formula; symmetry; case; method; remark; result
Ti2GeO6; C2, #5; -; DFT (r2SCAN); -; mean atomic volume 16.4 Å³/atom
ordered Ba0.75Sr0.25SiN2; Cm, #8; -; DFT-PBEsol; -; calculated band-gap energy 2.85 eV
NaSr2O6Cl; Fm-3m, #225; point defect V_O (q = 0), simulation box of 40 atoms; HSE06@PBE; -; "calculated largest spacing between adjacent energy levels near the Fermi level 2.434 eV; calculated energy gap between occupied and unoccupied states 2.434 eV"
In2NAs; P3m1, #156; -; DFT-PBE; -; near-Fermi-level density of states (DOS, window half-width ≈ 0.4 eV) 0.147 states/eV per atom
indium(III) antimonide; -; (110) film, ~9 Å thick, outermost Sb replaced by P; HSE06@PBE; -; ionization potential 5.15 eV
Ga6TeSe3S2; Cm, #8; sheet, number of layers: 2; PBE+D3(BJ); doubtful; ionization potential 5.76 eV
In2GaP2As; P3m1, #156; (11-20) facet, thickness t = 6.2 Å; SevenNet-0 (machine-learned potential); -; surface energy per unit area 0.49 J/m²
AlInGa6As8; Pm; -; PBE+D3; doubtful: it includes the strain energy of another functional's geometry; ΔHf -0.35 eV per atom